- (101) surface of α-cristobalite SiO2 with an areal chlorine density of 4.9 nm⁻², tetrakis(ethylmethylamido)hafnium adsorbed, 1.63 nm² supercell: r2SCAN+rVV10 shortest distance from the molecule's Hf to the surface's Cl 3.87 Å, net Bader charge of the adsorbed molecule 0.02 e